When C$_{4}$H$_{6}$N$_{6}$O$_{3}$ [C2/c] is calculated with r2SCAN+rVV10, the elastic constant C$_{11}$ is 43.2 GPa, the elastic constant C$_{12}$ is 17.0 GPa, the elastic constant C$_{13}$ is 6.2 GPa, the elastic constant C$_{22}$ is 39.7 GPa, the elastic constant C$_{23}$ is 14.1 GPa and the elastic constant C$_{33}$ is 18.8 GPa. We ran r2SCAN+rVV10 shifted to the HSE06 gap on Mg(SH)Cl [P63mc] and found that its photon energy at which the direct absorption coefficient reaches 1 μm⁻¹ is 6.02 eV, its calculated onset energy in excess of the band gap E$_{g}$ is 1.20 eV, its photon energy at which the direct absorption coefficient reaches 10 μm⁻¹ is 6.56 eV, its direct optical absorption coefficient α at λ = 589 nm is 0.00 per μm and its ideal solar cell efficiency for a 0.5 μm thick absorber with direct absorption only is 0.0 %. When Pd4Cu3Ge2 [C2/m] is calculated with DFT-r2SCAN, the ΔH$_{f}$ is -0.27 eV atom⁻¹. When Pd$_{3}$CuBe$_{2}$ [P4/mmm] is calculated with DFT-r2SCAN, the (ρλ)_max (worst transport axis) is 12.8 ×10⁻¹⁶ Ω m². We ran DFT-r2SCAN on BaLaGaO$_{4}$ [P2$_{1}$/m] and found that its ⟨q$_{Bader}$⟩(Ba) is 1.61 e, its ⟨q$_{Bader}$⟩(La) is 2.11 e, its ⟨q$_{Bader}$⟩(Ga) is 1.80 e and its ⟨q$_{Bader}$⟩(O) is -1.38 e. We ran r2SCAN+rVV10 on CsRb$_{2}$Cl$_{3}$ [P-3m1] and found that its Cs 5p PDOS per atom integrated over occupied states is 6.0, its Cs 5p-band center vs. VBM (occupied states) is -5.84 eV, its Rb 4p PDOS per atom integrated over occupied states is 6.0, its Rb 4p-band center vs. VBM (occupied states) is -8.15 eV, its Cl 3p PDOS per atom integrated over occupied states is 5.8 and its Cl 3p-band center vs. VBM (occupied states) is -0.29 eV. We ran DFT-r2SCAN on Ba3Bi2PaO9 [P-3m1] and found that its ΔH$_{f}$ is -2.59 eV atom⁻¹. We ran DFT-r2SCAN on ZrTiCuAu [P4mm] and found that its DOS(E$_{F}$) (with SOC) is 0.57 per eV per atom. When C$_{13}$H$_{12}$N$_{2}$O$_{5}$ [P-1] is calculated with DFT-HSE06, the calculated minimum direct band gap is 2.26 eV and the calculated E$_{g}$ (with SOC) is 2.26 eV. When VCo$_{2}$Ni [R-3m] is calculated with DFT-r2SCAN, the local magnetic moment on Co is 1.13 Bohr magnetons and the local magnetic moment on Ni is 0.22 Bohr magnetons. When Ag$_{2}$PbThBr$_{8}$ [P-1] is calculated with r2SCAN+rVV10, the ⟨q$_{Bader}$⟩(Ag) is 0.49 e, the ⟨q$_{Bader}$⟩(Pb) is 1.21 e, the ⟨q$_{Bader}$⟩(Th) is 2.44 e and the ⟨q$_{Bader}$⟩(Br) is -0.58 e. When InBr2F [C2/m] is calculated with r2SCAN+rVV10, the CB effective mass m$_{n}$* within the layers is 0.49 m_0, the electron effective mass m$_{n}$* (density of states) is 0.49 m_0, the 300 K effective density of conduction-band states N$_{C}$ is 8.5e+18 per cm³, the gap to the next-higher conduction band is 0.95 eV, the hole effective mass is 2.6 m_0 and the effective mass of holes within the layers is 3.2 m_0.